tetragonal Ni5Rh2Cu [No. 139]; r2SCAN meta-GGA; permittivity at 633 nm (ε1) -18; permittivity at 633 nm (ε2) 24